zinc-blende Si₀.₅Ge₀.₅ in #216, Fᵢ-Sb_Si associate, chemically ordered alloy, most stable configuration at every charge state | DD-r2SCAN (remark: not checked against measurements) | relaxation volume (charge 0): 18.7 Å³ | slope of the formation energy with tensile biaxial strain in the (001) plane (charge 0, minimum over orientations): -133 meV/% | slope of the formation energy with tensile biaxial strain in the (001) plane (charge 0, maximum over orientations): -131 meV/% | slope of the formation energy with tensile strain under uniaxial stress along [110] (charge 0, minimum over orientations): -77 meV/% | slope of the formation energy with tensile strain under uniaxial stress along [110] (charge 0, maximum over orientations): -50 meV/%
the gas-phase ion-pair formation e⁻ + MgCp → Mg⁺ + Cp⁻ + e⁻ | ωB97M-V//ωB97X-D3(BJ) (remark: not checked against measurements) | thermochemical threshold energy at 0 K: 7.62 eV
In-Ga-Zn oxide (amorphous, 1:3:6 metal atomic ratio), Zn atom (bonded to 4 O; 2.52 Å from the defect) at interstitial H (charge +1; as a hydroxyl; nearest metals Zn at 2.5 Å, In at 2.5 Å, Zn at 2.8 Å, In at 2.8 Å and Zn at 2.8 Å) | HSE06 on r2SCAN geometries (remark: such values missed their lab check; a learned potential made the glass; the sign means little, as η is near 1) | quadrupole coupling C_Q of ⁶⁷Zn: 28.1 MHz
Ag5 cluster on defective freestanding 1L-MoS₂, with 1 of every 16 top-face S atoms missing, lowest-energy isomer identified, without surface reaction | rev-vdW-DF2 (remark: the same calculation in r2SCAN+rVV10 missed its lab check; each separated part has a vacancy of its own) | binding energy per atom against isolated adatoms (positive if bound): -0.44 eV | energy to detach one atom as an isolated adatom: -0.49 eV | energy to split into adsorbed clusters of 3 and 2 atoms: 0.00 eV
indium gallium zinc oxide in #160, P_Ga defect, ordered structure, charge state +2, phonon-carrier scattering neglected, defect concentration 1×10²⁰ cm⁻³, directionally averaged | HSE06 (partly with r2SCAN force constants) + T-matrix and Boltzmann transport (remark: the same calculation in r2SCAN missed its lab check on dopants that give free carriers; the defect's scattering is probably a little low; the real, disordered material conducts heat much less well; probably a little high, from the phonon mesh) | reduction of the lattice thermal conductivity at 300 K: 16 % | added thermal resistivity at 300 K: 7.5 m K/kW
Zr-substituted SnO₂ (P42/mnm, Sn-site dopant fraction x = 6.25%, N_Zr = 1.7×10²¹ cm⁻³), without spin-orbit coupling, periodic arrangement of neutral dopant atoms, undoped bulk r2SCAN cell dimensions | HSE06 on r2SCAN geometries (remark: not checked against measurements) | band velocity relative to the undoped band's (corrected for the array's band folding, conduction band, at the level that one electron per dopant would reach): 0.98 | spectral weight kept by the unfolded band (conduction band, at the level that one electron per dopant would reach): 92 % | share of the band on Zr (conduction band, at the level that one electron per dopant would reach): 0.8 % | share of the band on the replaced atom before doping (conduction band, at the level that one electron per dopant would reach): 3.3 %
interstitial B at the coincidence interface of tetragonal MoSi₂(110) with N-terminated TiN(111), Γ = 1/0.71 atoms/nm², 4:9 interface supercell, twisted by 0.1°, TiN lattice strained 0.9% and 0.6% | r²SCAN (remark: not checked against measurements; an idealized interface, with no sites tried inside the TiN; the fracture surfaces are metastable) | free-surface segregation energy from an interstitial site in bulk MoSi2 (negative if bound) (solute on the MoSi2 fracture surface): -2.32 eV
the aqueous conversion of [Mn(C2H4NO2)(H2O)4]⁺ (octahedral, sextet, ligand bound by 1 amine N and 1 carboxyl O) to [Mn(C2H4NO2)(H2O)5]⁺ (pentagonal bipyramidal, sextet, ligand bound by 1 amine N and 1 carboxyl O), balanced by liquid water; ligand, in any protonation state: glycinate | ωB97M-V/SMD//B3LYP-D4 with 12 explicit outer waters and a learned potential's vibrations (remark: not checked against measurements; unsure by about 10 kJ/mol) | standard Gibbs energy change at 25 °C: 14.0 kJ/mol
amorphous Si₃N₄ with 4.3 NH₂ and 4.3 NH per 100 Å² of surface, reaction [C5H7O2]* + Ru(EtCp)2 → EtCp* + [C5H7O2]Ru(EtCp) (Ru(EtCp)2 = bis(ethylcyclopentadienyl)ruthenium) at a full inhibitor layer of acetylacetone (enol) (bound by Hacac + NH2* → C5H7O2* + NH3; 3.4 per nm²), less one molecule per cell,, 1.16 nm² supercell, gas pressure 10 Pa | transition-state theory on r2SCAN+rVV10 (remark: not checked against measurements; from a constrained structure, not a true saddle; its edge-sharing tetrahedra may be unusually reactive; one patch of a glass that a learned potential made; the slab has a lower form; with estimated vibrations) | log10 of the prefactor of the reaction from the adsorbed state in s⁻¹ (250 °C): 12.9 | log10 of the rate constant of the reaction from the adsorbed state in s⁻¹ (250 °C): -50.0
ferroelectric Pca2_1 ZrO₂(001) film sandwiched between V-terminated VN(111) electrodes under short-circuit conditions, tFE = 8 cation layers, B1-VN strained to the FE lattice, abrupt monodomain model, P vs. cubic fluorite | PBEsol with a finer k-mesh on r2SCAN+rVV10 geometries (remark: the same calculation in r2SCAN+rVV10 missed its lab check; the electrode is strained by up to 5.0%; includes any change in the interface's bonding) | change in the electron barrier on polarization switching (pointing away from the electrode minus toward it): -0.20 eV
TiN (100), bare, reaction nPrCOOH → C4H7O2* + H* (by O-H scission, with the H going to the surface's N; nPrCOOH = butanoic acid), 1.16 nm² periodic slab model | rev-vdW-DF2//r2SCAN+rVV10 (remark: r2SCAN+rVV10 missed its lab check on barriers; the saddle may be that of another motion) | activation barrier (from the adsorbed state): 0.02 eV | transition-state energy (relative to the separated reactants): -1.11 eV | largest barrier from a minimum on the path itself: 0.52 eV
tetragonal STO, Va_Sr-Va_O associate, charge +1, spin 1/2, on the O site with 4 Sr and 2 Ti at a mean 2.49 Å, about C1 symmetry, nucleus: Sr with 11 O at 2.58 to 2.82 Å, 2.58 Å from the atom with the most spin | HSE (remark: this charge is never the stable one; some of the distortion may be the host's own; the isotropic part lacks core polarization) | isotropic ⁸⁷Sr hyperfine coupling a: 6.28 MHz | axial ⁸⁷Sr hyperfine coupling b (A∥ = a + 2b): -0.46 MHz
Ni–Y pair (neutral atoms, isolated), vs. Ecm, classical scattering on the repulsive part of V(r), lowest state found | scalar-relativistic CCSD(T) (remark: not checked against measurements; less sure, as one determinant describes the pair poorly) | momentum-transfer cross section (at 100 eV): 3.66 Å² | momentum-transfer cross section (at 300 eV): 2.36 Å² | momentum-transfer cross section (at 1000 eV): 1.36 Å² | momentum-transfer cross section (at 3000 eV): 0.714 Å²
gas-phase reaction AlMeCl2 → AlCl2 + Me | a collision-limit estimate on ωB97M(2)//PBE0-D3(BJ) (remark: not checked against measurements) | log10 of an upper bound on the high-pressure rate constant in s⁻¹ (200 °C): -21.0 | log10 of an upper bound on the high-pressure rate constant in s⁻¹ (300 °C): -14.2 | log10 of an upper bound on the high-pressure rate constant in s⁻¹ (400 °C): -9.4
In-Ga-Zn oxide (amorphous, 1:1:4 metal atomic ratio), O atom (neighbours Ga at 1.94 Å (which has 4 O), Zn at 2.00 Å (4 O), Zn at 2.03 Å (4 O), Zn at 2.09 Å (4 O); 2.73 Å from the defect) at an O vacancy (charge +1; the missing O was bonded to 1 In, 1 Ga and 2 Zn; nearest metals Ga at 1.8 Å, Zn at 2.2 Å, In at 2.5 Å, Zn at 2.6 Å and Zn at 3.2 Å) | LAK on r2SCAN geometries (remark: a learned potential made the glass; this form is never the stable one in HSE06) | net s spin on the atom (in its PAW sphere): 0.007 electrons | net p spin on the atom (in its PAW sphere): 0.065 electrons
In-Ga-Zn oxide (amorphous, 4:1:1 metal atomic ratio), In atom (bonded to 5 O; 2.56 Å from the defect) at interstitial H (charge -1; as H on metal; nearest metals In at 1.9 Å, In at 2.2 Å, In at 2.5 Å, In at 2.6 Å and Zn at 3.2 Å) | HSE06 on r2SCAN geometries (remark: such values missed their lab check, which had only other elements; a learned potential made the glass; usually not the lowest form at this charge; includes a lasting rearrangement of the glass; the sign means little, as η is near 1) | quadrupole coupling C_Q of ¹¹⁵In: -278 MHz
dissociative ionization of gaseous GaCl₃(C₂H₄) into GaCl₂(C₂H₄) + Cl⁺ + 2 e⁻ by electron impact | B2GP-PLYP-D3(BJ)//ωB97X-D3(BJ) (remark: not checked against measurements) | thermochemical threshold energy at 0 K: 17.01 eV
OH-terminated α-cristobalite SiO₂(101) bearing 4.9 single Si–OH groups per square nanometer, O atom (in a molecule with no bond to the surface; bonded to C and Si; accepting an H bond from O) of intact adsorbed SiMe3(OMe), surface coverage 0.61 nm⁻² | r2SCAN ΔSCF on r2SCAN+rVV10 geometries (remark: its lab check passed, but had no case like this) | core-level O 1s binding energy (from the vacuum level of the adsorbate-free surface, calibrated to one measured line): 538.03 eV | core-level O 1s binding-energy shift (relative to the substrate's own line): 0.06 eV | initial-state part of the O 1s shift (relative to the substrate's own line): 0.08 eV | final-state (screening) part of the O 1s shift (relative to the substrate's own line): -0.02 eV
Al-doped Σ11 (113)[11̄0] symmetric tilt grain boundary in fcc Rh, solute concentration at the boundary of 1 atom/0.84 nm² | r²SCAN (remark: not checked against measurements) | free-surface segregation energy from a substitutional site in bulk Rh (negative if bound) (solute at its most stable site on either fracture surface): -0.22 eV
acetic acid adsorbed on hydroxylated wurtzite ZnO(10-10), with 3.0 terminal OH, 3.0 bridging OH and 3.0 H2O per nm², coverage 0.75 per nm², reacted: split into C2H3O2 (on Zn) and H (on O), 1 O-H bond opened | HSE06-D3//r2SCAN+rVV10 (remark: not checked against measurements; other products may be lower) | reactive adsorption energy from the gas (negative if exothermic): -1.08 eV
CHNH(ads) → HCN(ads) + H(ads) on Si-terminated C54-phase TiSi₂(111) | rev-vdW-DF2 (remark: this method missed its lab check) | activation barrier from the adsorbed reactant: 1.20 eV
gas-phase dissociative electron attachment e⁻ + HfCl2(OMe)2 → HfCl(OMe)2 + Cl⁻ | B2GP-PLYP-D3(BJ)//ωB97X-D3(BJ) (remark: not checked against measurements) | thermochemical threshold energy at 0 K: 1.85 eV
rs-AlN with 12.5 cation% Zn and 12.5 cation% Zr, unstressed, disorder represented by a single Al₃₆Zn₆Zr₆N₄₈ quasirandom cell | HSE06 on r2SCAN+rVV10 geometries (remark: not checked against measurements) | highest filled level relative to the wurtzite phase's (aligned at the anions): 0.11 eV | lowest empty level relative to the wurtzite phase's (aligned at the anions): -0.18 eV
2H-tungsten diselenide in #194, Va_Se-N_Se associate, 2H polytype, at the measured lattice, charge -1, atom: N with 3 W at 1.99 to 2.05 Å, part of the defect | r²SCAN (remark: the ground state's spin is unsure) | Bader charge of N (ground state): -1.25 e